- Hf2TaV3N6 (R32): SevenNet-l3i5 (machine-learned potential) formation energy from the elements -1.21 eV/atom
- BaAlZn2Ga2 (P-3m1): PET-OMat-S (machine-learned potential) formation energy from the elements -0.23 eV/atom
- Hg2Zn2Se3Te (R3m): r2SCAN+rVV10 formation energy from the elements -0.43 eV/atom
- SrNiSnN (P4/nmm): r2SCAN+rVV10 formation energy from the elements -0.50 eV/atom
- CdI2-type GeTe2: r2SCAN+rVV10 formation energy from the elements 0.05 eV/atom
- Cd6SSeTe4 (P3m1): DFT (r2SCAN) formation energy from the elements -0.61 eV/atom
- Cs4H4S2TeSe (Cm): hybrid DFT (HSE06) formation energy from the elements -0.78 eV/atom
- Cu2ThSb2 (P-3m1): MS1 (remark: doubtful: the cell isn't fully relaxed) formation energy from the elements -0.42 eV/atom
- BaSrBiI (R3m): hybrid DFT (HSE06) formation energy from the elements -1.49 eV/atom
- Ta3OsRu2Fe3Zn3 (Imm2): DFT (r2SCAN) (remark: doubtful: it includes the strain energy of another functional's geometry) formation energy from the elements -0.09 eV/atom
- MgHg2Zn2Se5 (I-4m2): DFT-PBEsol formation energy from the elements -0.57 eV/atom
- MgNbI4 (R-3m): DFT-PBEsol (remark: doubtful: it includes the strain energy of another functional's geometry) formation energy from the elements -0.77 eV/atom